First-principles data

Crystal, Space group, System, Theory, Remark, Isotropic component of the ⁹¹Zr hyperfine tensor [MHz]
m-ZrO2, -, "F–Y defect pair (F_O–Y_Zr), charge -1, spin 1/2, on the O site with 3 Zr at a mean 2.09 Å, about C1 symmetry, nucleus: Zr with 7 O at 2.05 to 2.30 Å, 3.31 Å from the atom with the most spin", PBEsol on HSE06 geometries, "hardly checked against measurements for such a metal; much of the isotropic part may be the PAW potential's error; the isotropic part is numerically unsure by about 3 MHz; the orbital term is left out, and may be large; the isotropic part lacks core polarization", 9.93
HfZrO4, Pc, "W–H defect pair (W_Hf–H_i), polar orthorhombic phase, Hf and Zr in alternate (001) planes, charge -1, spin 1, about C1 symmetry, nucleus: Zr with 7 O at 2.04 to 2.26 Å, 3.41 Å from the atom with the most spin", r²SCAN on HSE06 geometries, hardly checked against measurements for such a metal; the isotropic part is numerically unsure by about 3 MHz; the isotropic part lacks core polarization; in a test radical the isotropic part was over 25% off the all-electron value, -6.29